Calculated properties

| Compound | Space group | Theory | E_f [eV atom⁻¹] |
|---|---|---|---|
| Ba3BeO5 | Pmma, #51 | r²SCAN | -2.48 |
| ordered Mg0.8Zn0.2O | I4/m, #87 | r²SCAN | -2.69 |
| EuCu6HfSb6F42 | R-3 | r²SCAN | -2.44 |
| ordered In0.75Al1.25O3 | Ia-3d, #230 | HSE06 | -2.52 |
| ordered Rb0.5Li0.5MgAlV2Si8O24 | P-1, #2 | r²SCAN | -2.91 |
| Mg3S6Si2 | P-31c, #163 | HSE06 | -1.18 |
| Ca5Pt2ICl | I4/mcm | r²SCAN | -1.26 |
| N4Ta2Zr3 | P63/mmc, #194 | r²SCAN | -1.59 |